Simulation summary

amorphous SiO2 with 4.1 OH per nm², bis(ethylcyclopentadienyl)ruthenium adsorbed on a full inhibitor layer of HCOOH (bound by HCOOH + OH* → CHO2* + H2O; 4.1 per nm²), 1.45 nm² cell | r2SCAN+rVV10 (remark: one patch of a glass that a learned potential made; the slab has a lower form) | minimum H(molecule)–Si(surface) distance: 2.81 Å | vertical distance of the precursor's Ru above the undisturbed layer's highest heavy atom: 1.1 Å | q_Bader of the adsorbed molecule: 0.06 e